Crystal	Case	Theory	Remark	¹⁷O quadrupolar coupling constant C_Q [MHz]
amorphous InGaO_x (In/Ga = 1/1)	O atom (bonded to 2 In and 1 Ga; 3.38 Å from the defect) at interstitial H (charge -1; as a hydroxyl; nearest metals In at 2.4 Å, Ga at 2.5 Å, In at 2.5 Å, In at 2.7 Å and Ga at 3.0 Å)	HSE06 on r²SCAN geometries	such values missed their lab check; a learned potential made the glass; metals trap two of the electrons, and in HSE06 such forms are almost never as stable as charge +1; includes a lasting rearrangement of the glass	5.18